Calculations on an ordered monolayer of the thiol C6H5F9S (R-SH → RS* + ½ H2, R = 1H,1H,2H,2H-perfluorohexyl) on clean Cu(111) (1-molecule cell, 2.6 molecules/nm²) with rev-vdW-DF2 (remark: this kind of calculation missed its lab check; without the metal adatoms that real thiolates bind; such changes were mostly too negative) yield a work function change upon coating of 0.23 eV.
Calculations on an ordered monolayer of the phosphonic acid C2H7O3P (R-PO(OH)2 → RPO3H* + H*, R = ethyl, H* on a surface anion) on bare (-111)-oriented monoclinic HfO2 surface (1-molecule cell, 2.29 molecules/nm²) with rev-vdW-DF2 (remark: this kind of calculation missed its lab check; such changes were mostly too negative; protons moved, so the layer isn't quite the equation's product) yield a work function shift relative to the uncoated surface, from the vacuum potential step in the absence of band bending of -1.42 eV.